{"compound": "Pd2Cd", "space_group": "Pnma", "system": "neutral Pd vacancy, Pd-rich", "method": "r2SCAN meta-GGA", "defect formation enthalpy ΔHf [eV]": 1.1}
{"compound": "MgAuCd2", "space_group": "I4/mmm", "system": "neutral Mg vacancy, Mg-rich", "method": "r2SCAN meta-GGA", "defect formation enthalpy ΔHf [eV]": 0.2}